Calculated properties

Crystal; Symmetry; System; Method; Volume [Å³/atom]
TaNi2B4; Immm, No. 71; under 4.5 GPa pressure; r²SCAN+rVV10; 8.4